Computed values

r²SCAN run on Mg₂NiCr₃S₈ (space group R3̄m, no. 166), at a temperature of 300 K (remark: metallic, and in good metals electrons carry most of the heat; the lattice part leaves out scattering by electrons, so may be too high) finished: κ_L = 6.1 W m⁻¹ K⁻¹, isotopically pure κ_ph = 6.1 W m⁻¹ K⁻¹, lattice thermal conductivity κ_L for 100 nm grains = 3.8 W m⁻¹ K⁻¹, phonon thermal diffusivity = 3.1 mm²/s, C_V/V = 1.97 MJ/(m³ K), mode-heat-capacity-weighted average anharmonic linewidth as a percentage of frequency = 1.4